Formula	Case	Theory	Remark	Surface excess energy per unit area relative to the parent crystal and gaseous H2O at 0 K, averaged over both sides [J/m²]	ΔE vs. bulk m-phase (P21/c) and free H2O at 0 K [meV per cation]
isolated slab with 6 metal-atom layers built from bulk P42/nmc HfO2 in the (001) orientation	indexed on a 3.6 × 3.6 × 5.2 Å cell, with 2 H2O taken up on each face per 25 Å² cell	PBEsol on r2SCAN+rVV10 geometries	not checked against measurements; the film left that phase as it relaxed, and what it became depends on the search	-0.572	-16.3